Formula & System & Functional & Remark & Result \\
\hline
adsorbed cyclo[CH(Si)CHCHCHCH] on the Si-terminated NbSi2(10-12) surface & - & rev-vdW-DF2 & - & nearest-neighbor distance from adsorbate Si to surface Si 2.44 Å; d_min(Si–Nb), adsorbate Si to surface Nb 2.63 Å; d_min(C–Si), adsorbate C to surface Si 2.04 Å; d_Si–C of the adsorbed species 1.93 Å; d_max(C-C) within the adsorbate 1.56 Å \\
the gas-phase ligand exchange Cu(Me-amd) + Al(CH3)3 → Cu(CH3) + Al(Me-amd)(CH3)2 & Me-amd: N,N'-dimethylacetamidinate & transition-state theory with Eckart tunneling on ωB97M-V//ωB97X-D3(BJ) & not checked against measurements; in ωB97M-V at 300 °C it's limited by collisions, so only an upper bound; overstated, as the saddle lies below the reactants & log₁₀[k∞(100 °C)/(cm³ molec⁻¹ s⁻¹)] -9.5; log₁₀[k∞(200 °C)/(cm³ molec⁻¹ s⁻¹)] -9.4; log₁₀[k∞(300 °C)/(cm³ molec⁻¹ s⁻¹)] -9.4; log₁₀[k∞(400 °C)/(cm³ molec⁻¹ s⁻¹)] -9.4 \\